Calculated properties

formula  symmetry  case  method  remark  result
cubic Cu1 Pd1 Sc1 Sn1  F-43m  -  DFT (PBEsol)  -  calculated band gap 0.0 eV
monoclinic Hf5 Se6 Te4  Cm  isolated sheet, 1 ML  HSE12s  doubtful: this k-mesh is coarse for a metal  electron affinity 4.8 eV
Ag2 Cl6 Hf1  -  isolated sheet  HSE12  -  ionization potential 8.2 eV
V5Cr  Cmmm  Mn substituting for V (site 2 of 3), 20% Mn  DFT (LDA)  -  density of states within about 0.4 eV of the Fermi level 0.935 states/eV per atom
CaPdAuAg  I-4m2  (100) surface, 8.3 Å film  hybrid DFT (HSE06)  -  calculated band gap 0.0 eV
cubic Pu1 Ru1  Pm-3m  -  DFT (PBEsol)  doubtful  formation energy -0.3 eV per atom
orthorhombic Al1 Pt5 Zn2  Pbam  (100) surface, film 8.1 angstroms in thickness  PET-OMat-S (machine-learned potential)  -  surface energy 1.6 J/m²
AgCuSn  F-43m  (110) surface, 10.7 Å film  DFT (r2SCAN)  -  work function 4.5 eV